First-principles data

HSE12 predicts that monoclinic AlGa3InP5 [Cm] has a computed band gap of 2.40 eV.
r2SCAN predicts that a Hg-for-In substitution (Hg_{In}) in tetragonal AlInZnTe4 [I-4] (substituted fraction x = 1/5) has a lattice constant a of 6.190 Å, a lattice constant c of 11.96 Å, a mean distance from the doped site to its 4 nearest neighbours of 2.832 Å and a change in volume per atom of -0.480 %.
r²SCAN+SOC gives a Sn-for-Al substitution (Sn_{Al}) (site 1 of 3) in orthorhombic Al4Pt3IrCa2 [C222] (substituted fraction x = 1/12) (remark: doubtful: it includes the strain energy of another functional's geometry) a substitution energy of 0.93 eV.
r2SCAN predicts that monoclinic Ni3Fe2Mn(1 0 0) [C2/m] (3.7 Å thick film) has a work function of 4.02 eV.
PET-OMAD-S (machine-learned potential) gives rhombohedral GaY2Te [R-3m] an energy of formation of -0.99 eV/atom.
HSE06 gives orthorhombic Au8NbTa3 [Immm] a computed band gap of 0.00 eV.
MACE-MPA-0 (machine-learned potential) gives a neutral Sc vacancy defect (v_{Sc}) in tetragonal ZrScSi [P4/nmm] (supercell size: 24 atoms, reference: pure elements) a defect formation energy of 3.13 eV.
LDA gives a (1 0 0) slab of tetragonal RbCuCl3 (rubidium copper trichloride) [I4/mmm] (10.2 Å thick film) (remark: doubtful: it includes the strain energy of another functional's geometry) a surface energy of 0.33 J/m2.
r2SCAN predicts that the neutral Li interstitial (Li_{i}) in orthorhombic CdPb5S3Se3 [Pmm2] (supercell size: 24 atoms, reference: pure elements) has a defect formation energy of -0.14 eV.
r2SCAN gives the (101) surface of MoAl4 [I4/m] (12.4 Å film) a surface energy of 1.69 J/m2.
optB88-vdW gives rhombohedral PbLi2Na2Sb2(0001) [R-3m] (8.4 Å thick film) an electron affinity of 2.12 eV.
LDA gives α-tungstic oxide(1 0 1) [P4/ncc] (11.0 Å thick film) a work function of 6.09 eV. As measured, WO3 (P21/c) has a work function of 5.7 eV.
r²SCAN+D3(BJ) gives orthorhombic Rb4Au2SbBi [Amm2] a computed widest gap near the Fermi level of 1.395 eV and a computed gap between filled and empty levels of 1.395 eV.
r2SCAN gives rhombohedral Zn3Sr(11-20) [R-3m] (6.5 Å thick film) a work function of 3.55 eV.
HSE06 gives a neutral Ga vacancy defect (v_{Ga}) (4-fold site) in tetragonal Al4Ga3InCa2 [P-4m2] (supercell size: 40 atoms, reference: pure elements) (remark: doubtful: it includes the strain energy of another functional's geometry) a defect formation energy of 0.72 eV.
HSE12s predicts that trigonal Cu5Ni(11-20) [P-3m1] (6.3 Å thick film) (remark: doubtful) has a work function of 4.21 eV.
r2SCAN gives hexagonal MnY6As2(10-10) [P-62m] (6.7 Å thick film) (remark: doubtful) a spin polarisation near the Fermi level of 9.07 %.
LDA gives TlSe-type GaInSe2(1 0 0) (4.0 Å thick film) an ionization energy of 5.35 eV.
HSE06 gives tetragonal Ni2PtCoFe2(1 1 0) [P4mm] (5.5 Å thick film) (remark: doubtful) a spin polarisation near the Fermi level of -14.02 %.
rev-vdW-DF2 predicts that a sheet of Mg2VBr6 [C2/m] (2 layers) has an ionization energy of 4.89 eV.
r2SCAN predicts that Cu2HgSiSe2Te2 [Aem2] has an onset of strong absorption (10 per μm) of 1.503 eV, a reflectance at 589 nm of 35.91 %, a refractive index at 589 nm of 3.288, an extinction coefficient at 589 nm of 1.460, a refractive index at 193 nm of 1.984 and an extinction coefficient at 193 nm of 1.941.
PBEsol gives orthorhombic Ni2Co3Ru3 [Pmm2] a lattice constant a of 4.094 Å, a lattice constant b of 5.116 Å, a lattice constant c of 4.423 Å, a density of 10.71 g/cm³, a mean distance to the nearest neighbour of 2.493 Å and a mean distance from Ni to its 12 nearest neighbours of 2.538 Å.
r²SCAN+rVV10 gives a neutral O vacancy defect (v_{O}) (site 4 of 8) in triclinic Sn5Cd4GeO16 [P-1] (52-atom supercell) a computed widest gap near the Fermi level of 1.315 eV and a computed gap between filled and empty levels of 1.315 eV.
HSE06 predicts that a K-for-Sr substitution (K_{Sr}) in orthorhombic SrSnO3 (strontium tin oxide) [Imma] (substituted fraction x = 1/6) has a computed widest gap near the Fermi level of 3.282 eV and a computed gap between filled and empty levels of 0.000 eV. Experimentally, undoped SrSnO3 (Pnma) has a band gap of 4.16 eV.
vdW-DF2 gives trigonal Zn2CdMgTe4(11-20) [P3m1] (6.6 Å thick film) a computed smallest direct gap of 1.854 eV.
HSE06 gives a neutral Te vacancy defect (v_{Te}) (3-fold site) in monoclinic AgRhTe4 [P2/m] (24-atom supercell) a density of states within about 0.4 eV of the Fermi level of 0.304 states/eV per atom.
HISS gives Zr3In2Al [P4/mmm] a density of states within about 0.4 eV of the Fermi level of 0.498 states/eV per atom.
PBEsol gives a thin film exposing the (110) face of LaAlGe (lanthanum aluminum germanide) (≈8 Å thick, Al → In substitution at the outermost Al sites) a work function of 3.70 eV.
LDA predicts that orthorhombic IrF4 (iridium(IV) fluoride) [Fdd2] (remark: doubtful: the smearing may have much effect on the result) has a net moment of 0.15 μB/atom.
HSE06 predicts that a neutral Co vacancy (site 2 of 2) in Sc5Co2Au [Fmmm] (32-atom cell) has a density of states within about 0.4 eV of the Fermi level of 0.689 states/eV per atom.
r2SCAN gives La4Se3S5 [P1] a lattice constant a of 4.189 Å, a lattice constant b of 8.338 Å, a lattice constant c of 8.378 Å, a density of 5.408 g/cm³, a mean distance to the nearest neighbour of 2.721 Å and a mean distance from Se to its nearest neighbour of 2.528 Å.
BEEF-vdW predicts that a neutral F vacancy defect (v_{F}) (site 2 of 3) in monoclinic InZnF5 [C2/c] (supercell size: 28 atoms, reference: pure elements) (remark: doubtful: it includes the strain energy of another functional's geometry) has a defect formation energy of 4.70 eV.